DFT results

N on O's site near the interface of Al2O3 on Al0.25Ga0.75N(0001), 2.9 Å into the amorphous Al2O3 from interface 2, the N face, (000-1), of Al0.25Ga0.75N against Al2O3, at a site bonded to 3 Al by DFT-HSE06 (remark: one site in one model; a metastable level; not converged with the cell's size; its depth differs with its charge; this method missed its lab check) -> energy of the +2/+1 transition level relative to the valence-band edge of Al<sub>0.25</sub>Ga<sub>0.75</sub>N 1.77 eV, E<sub>CBM</sub>(Al<sub>0.25</sub>Ga<sub>0.75</sub>N) − ε(+2/+1) 1.94 eV, (+2/+1) charge transition level above the a-Al<sub>2</sub>O<sub>3</sub> VBM 2.57 eV, E<sub>C</sub> − E<sub>t</sub> (+2/+1, a-Al<sub>2</sub>O<sub>3</sub>) 2.87 eV